rock-salt (B1) MgO in which 2 Mg are replaced by Zr and 2 Mg are removed, per 16 formula units, lowest-energy configuration found, zero stress, space group C2/m, pseudocubic axes with a ≤ b ≤ c; PBEsol (remark: the same calculation in r2SCAN+rVV10 missed its lab check); soft-mode frequency along a: 367 cm-1; soft-mode frequency along b: 229 cm-1; soft-mode frequency along c: 229 cm-1; soft-mode share of the ionic permittivity along a: 0.15; soft-mode share of the ionic permittivity along b: 0.23; soft-mode share of the ionic permittivity along c: 0.23